Simulation summary

Task: estimate the SCAN result for tungsten digermanide (WGe2) in Pnma, orthorhombic.
Answer: average volume per atom 15.4 Å^3/atom

Q: What does MS-B86bl give for W3ZrHf2N6 in P-62m, hexagonal?
A: The average volume per atom is 11.0 Å^3/atom.